Calculated properties

formula  space group  system  functional  result
VMn2Si6  C222  -  DFT (r2SCAN)  largest atomic moment 1.18 μB; magnetisation 0.00 T; size of the spin polarisation at Fermi level 0.0 %; lead of parallel spins over the best other order -19 meV per magnetic atom
AgTcO(PO4)  Pna21  -  DFT (r2SCAN)  formation energy -1.67 eV/atom
FeHPO₄  P2₁, monoclinic  -  r2SCAN+U  formation energy -1.95 eV/atom
Au₂CsSb  I4₁/amd, tetragonal  -  DFT (r2SCAN)  volume 39.1 Å³/atom
Sc2(SO3)(SO4)2  P-1  -  DFT (r2SCAN)  net magnetic moment 0.00 μB/atom
Pd₂BaSb₂  I4/mmm, tetragonal  -  DFT (r2SCAN)  density 7.89 g/cm³; energy above competing phases 8 meV/atom; cohesive energy 3.92 eV/atom; states at Fermi level 0.39 per eV per atom
BaAu2O4  I41/a  -  hybrid DFT (HSE06)  calculated band gap 3.12 eV
CdFe2OCl6  R-3  -  r2SCAN+U  formation energy -1.19 eV/atom
Y2Hf2O7  Cc  species: Ti  DFT (r2SCAN)  energy given off on taking up solid Ti 0.18 eV per Ti atom; mass that the first step takes up as Ti 14.8 %
BaSrZrTiO6  F-43m  -  hybrid DFT (HSE06)  calculated least direct gap 3.95 eV; density 5.76 g/cm³; energy above competing phases 29 meV/atom
lead fluorosilicate (PbSiF₆)  P312, trigonal  -  DFT (PBE)  calculated band gap 5.60 eV
TiKF₄  Cmcm, orthorhombic  -  r2SCAN+U  density 2.85 g/cm³; energy above competing phases -18 meV/atom